Simulation summary

## Al3InSc2S3Te6, atomically thin sheet
DFT-PBEsol results
remark: doubtful
electron work function: 5.2 eV

## ordered W0.25Mo0.75S2 (P-6m2, No. 187)
rVV10 results
unit-cell edge length a: 3.215 angstrom
lattice parameter c: 24.88 angstrom